Computed values

| compound | case | functional | remark | Al solution energy referenced to α-Al2O3 and m-HfO2 [eV per Al] |
|---|---|---|---|---|
| m-HfO2 (001) slab in vacuum (P21/c, 6 cation layers) | 2×1 cell, bare, doped with 2 Al for Hf and 1 O vacancy per 53 Å² cell, dopants in the outermost cation layer | one-shot HSE06 on r²SCAN+rVV10 orbitals and geometries | not checked against measurements | 0.174 |